DFT results

FrLa(CO3)2 in C2/c by HSE06 hybrid DFT → theoretical band gap 6.01 eV
EuHg5 in Cmmm by r2SCAN meta-GGA → net magnetic moment 0.00 μB per atom
RbSnGeTe3 in Cmcm by r2SCAN+rVV10 → electrons per atom (filled shells, Rb 4p) 6.0, band centre from the Fermi level (filled shells, Rb 4p) -11.90 eV, electrons per atom (filled shells, Sn 5s) 1.9, band centre from the Fermi level (filled shells, Sn 5s) -6.18 eV, electrons per atom (filled shells, Sn 5p) 1.9, electrons per atom (filled shells, Ge 4s) 1.6
Sc2Fe3Si in P63/mmc by r2SCAN meta-GGA → largest spin moment within a sphere 2.37 μB, best other order less best altermagnet -315 meV per magnetic atom